Calculated properties

At the vdW-DF-C09 level, Fe1 S1 Se1 (Pmn2_1) shows a volume of 15.0 Å³ per atom.
At the HISS+SOC level, As1 Be1 H1 Sr1 (P3m1) shows a volume of 16.2 Å³ per atom.
At the HSE06 level, Rb2LiAlF6 (P-3m1) (-3% biaxial strain in the (11-20) plane) shows a volume of 14.5 Å³ per atom.
At the PBEsol level, Ag8 Cu1 Ni1 (Cmmm) ((001) in-plane biaxial strain of +3%) shows a volume of 15.7 Å³ per atom.